First-principles data

## trigonal ZrWS$_{2}$Te$_{2}$ in P3m1, on the lattice of TiWS2Te2
r2SCAN results
DOS within ~0.2 eV of E$_{F}$: 0.440 states/eV per atom